Calculated properties

HSE06 hybrid DFT gives BaZnSe2 [P42/m] a calculated Eg^dir of 2.985 eV.
PET-OMat-S (machine-learned potential) predicts that La2NiGaSi2 [Imm2] has a lowest zone-center optical phonon frequency (negative if imaginary) of 77.21 cm^-1.
HSE06 hybrid DFT predicts that the (100) surface of FeCoPt [I4mm] (5.3 Å film) (remark: doubtful) has a WF of 4.7 eV.
DFT-LDA predicts that a two-dimensional crystal of HfZrS2Se2 [P2_1/m] (2 monolayers) (remark: doubtful: the k-points may have missed a band edge, or a crossing of bands) has a conduction band minimum below the vacuum level of 5.5 eV.